Simulation summary

CrRh$_{2}$Co (space group I4/mmm, No. 139), (100) surface, d$_{slab}$ = 5.6 Å by DFT-PBEsol (remark: doubtful) -> work function φ 4.83 eV
Sr$_{2}$Cr$_{3}$As$_{2}$O$_{2}$ (space group C2, No. 5), substitutional Si impurity at the As site (Si$_\text{As}$), 1 of 8 replaced by DFT-PBEsol -> density of electronic states g(E) within roughly 0.4 eV on either side of the Fermi level 0.496 states/eV per atom, spin polarization ratio near the Fermi energy 34.30 %, total spin moment m$_{s}$ of the cell 12.83 μ_B, maximum atom-resolved spin moment 2.691 μ_B
Y8Bi3SbTe4 (space group R-3m), neutral Te vacancy (site 1 of 2), 32-atom cell, from the pure elements by DFT (r2SCAN) -> defect formation enthalpy ΔH$_{f}$ 4.12 eV
HfGe$_{3}$Si$_{2}$N$_{8}$ (space group R3m, No. 160), neutral Ge monovacancy (V$_\text{Ge}$), relative to the pure elements, supercell of 28 atoms by optB88-vdW (remark: doubtful: it includes the strain energy of another functional's geometry) -> defect formation enthalpy ΔH$_{f}$ 3.85 eV
Cu$_{3}$NbS$_{2}$Te$_{2}$ (space group Cmm2, No. 35), neutral Nb self-interstitial (Nb$_\text{i}$), 32-atom supercell by DFT-PBEsol -> total spin moment m$_{s}$ of the cell 1 μ_B, maximum atom-resolved spin moment 0.322 μ_B
GaSnTe (space group R$\bar{3}$m, No. 166) by r2SCAN+D3(BJ) -> E$_{form}$ -0.20 eV atom⁻¹
RuCo$_{2}$Ni (space group P4/mmm, No. 123), neutral O at an interstitial site (O$_\text{i}$), relative to the pure elements, supercell of 32 atoms by DFT (r2SCAN) -> defect formation enthalpy ΔH$_{f}$ -0.26 eV
Nb14WRh (space group Cmmm) by HISS -> density of electronic states g(E) within roughly 0.4 eV on either side of the Fermi level 0.882 states/eV per atom
Cs4Cu2SbBi (space group Amm2), neutral Sb vacancy, 32-atom cell by DD-RSH-CAM -> calculated largest E$_{g}$ near the Fermi energy 0.842 eV, total spin moment m$_{s}$ of the cell 1 μ_B, maximum atom-resolved spin moment 0.032 μ_B
α-cristobalite GeO2 (space group P41212), (001) surface, 10.8 Å film by DFT (LDA) (remark: doubtful: it includes the strain energy of another functional's geometry) -> γ$_{surf}$ 1.71 J/m²
ZnMoN$_{2}$ (space group P6$_{3}$/mmc, No. 194), (11$\bar{2}$0) surface, d$_{slab}$ = 5.8 Å by r2SCAN+rVV10 -> EA 3.87 eV
HgTeO$_{3}$ (mercuric tellurite) (space group P$\bar{1}$, No. 2), substitutional Ga impurity at the Hg site (Ga$_\text{Hg}$) (5-fold site), 1 of 8 replaced by r2SCAN+D3(BJ) (remark: doubtful: it includes the strain energy of another functional's geometry) -> substitution energy -2.07 eV
O3-sodium cobalt oxide, (11$\bar{2}$0) surface, d$_{slab}$ = 5.8 Å by DFT-PBEsol (remark: doubtful) -> γ$_{surf}$ 1.58 J/m²
6R-tantalum(IV) selenide, substitutional Sb impurity at the Se site (Sb$_\text{Se}$) (site 2 of 4), 1 of 16 replaced by r2SCAN+D3(BJ) -> unit-cell parameter a 3.467 angstrom, lattice parameter c 38.08 angstrom, avg. dopant–NN distance (3 neighbors) 2.795 angstrom, per-atom volume change ΔV/V$_{0}$ 0.619 %
Na$_{2}$HgF$_{4}$ (space group C2/m, No. 12), (010) surface, d$_{slab}$ = 8.5 Å by DFT-PBEsol -> VBM depth below vacuum 6.11 eV
CdMg$_{4}$ZnO$_{6}$ (space group Cm, No. 8) by DFT (r2SCAN) -> unit-cell parameter a 11.98 angstrom, b-axis length 3.305 angstrom, lattice parameter c 7.803 angstrom